With PBEsol, we obtain for the Cd2ZnSe3 (11-20) surface (space group P3m1) (4.2 Å thin film) a conduction band minimum below the vacuum level of 3.7 eV.
With r2SCAN, we obtain for Cu2CdIn2Se5 (space group Cm) a lattice parameter a of 21.65 Å, a b lattice parameter of 4.161 Å, a c of 5.856 Å, a mass density of 5.648 g/cm3, an avg. NN distance r_NN of 2.477 Å and an angle between the a and c axes of the conventional cell of 105.6 deg.
Calculations on a neutral P vacancy (site 1 of 2) in Al5P3As2 (space group C2) (30-atom cell, from the pure elements) with r2SCAN yield an E_form of 4.8 eV.
With HSE06, we obtain for Pb substituting for In (site 1 of 2) in Sr9In3O2 (space group P-3) (1 in 9) a substitution energy of -0.9 eV.